Computed values

| crystal | system | functional | remark | result |
|---|---|---|---|---|
| gaseous TiF3⁻ | singlet, anion of: titanium trifluoride | B2GP-PLYP-D3(BJ)//ωB97X-D3(BJ) | - | electronic energy of the triplet relative to the singlet 0.05 eV |
| gaseous acetylacetone (enol) (Hacac) | O atom (bonded to H and C; donating an H bond to O), isolated molecule | RPBE ΔSCF on r2SCAN+rVV10 geometries | - | core-level O 1s binding energy (from the vacuum level, calibrated to one measured line) 538.57 eV; core-level O 1s binding-energy shift (relative to O bonded to 2 H in gaseous H2O) -1.33 eV |
| Ru_Mo in free-standing monolayer 2H-MoTe2 | - | HSE06 hybrid DFT | a hybrid suits the metal reservoir poorly; not checked against measurements | formation energy when neutral (from hcp Ru and bcc Mo) 0.87 eV |
| gaseous InMe(NCO) | name: (isocyanato)(methyl)indium | ωB97M-V without VV10//ωB97X-D3(BJ) | not checked against measurements | mean static electronic polarizability 12.1 Å³ |